| Formula | Space group | expt. | Functional | Enthalpy of formation [eV atom⁻¹] |
|---|---|---|---|---|
| tetragonal Cu2Rb2S4Ti | P4_2/mcm | - | vdW-DF-cx | -1.12 |
| inverse spinel Fe3O4 | - | formation enthalpy = -1120.5 kJ/mol (cubic, 298 K) | PBE+U | -1.65 |
| orthorhombic Cu2Y | Imma | - | r²SCANh | -0.23 |
| TlCr5Se8 | C2/m | - | HSE06, corrected for spin-orbit coupling | -0.83 |
| rock salt SYb | Fm-3m | formation enthalpy = -97.9 kcal/mol (298 K) | DFT (PBE) | -2.11 |
| orthorhombic BaF4Zn | Cmc2_1 | - | rVV10 | -3.26 |
| alpha-O4SiZn2 | - | formation enthalpy = -1636.5 kJ/mol (willemite, 298 K) | RPBE | -1.91 |
| antifluorite Li2S | - | formation enthalpy = -441.4 kJ/mol (298.15 K) | HSEsol | -1.47 |
| Cr3Si | Pm-3n | formation enthalpy = -30 kcal/mol (298 K) | DFT (PBEsol) | -0.40 |
| double perovskite Ba2EuO6Sb | - | - | revPBE | -2.29 |
| orthorhombic Au2V | Cmcm | - | DFT (r2SCAN) | -0.17 |
| monoclinic FePb4S14Sb6 | P2_1/c | - | DFT (LDA) | -0.39 |